Computed values

[transition-state theory with Eckart tunneling on PBE0-D3(BJ)//ωB97X-D3(BJ)] gas-phase oxidative addition Ru(C2H5)Cp(CO) + CH3CH2I → Ru(C2H5)2CpI(CO) (remark: the same calculation in ωB97M-V missed its lab check on rates; may be far slower at low pressure; backside and radical paths weren't searched): common logarithm of the high-pressure limiting rate coefficient in cm³ molecule⁻¹ s⁻¹ at 100 °C = -29.1, common logarithm of the high-pressure limiting rate coefficient in cm³ molecule⁻¹ s⁻¹ at 200 °C = -26.3, common logarithm of the high-pressure limiting rate coefficient in cm³ molecule⁻¹ s⁻¹ at 300 °C = -24.3, common logarithm of the high-pressure limiting rate coefficient in cm³ molecule⁻¹ s⁻¹ at 400 °C = -23.0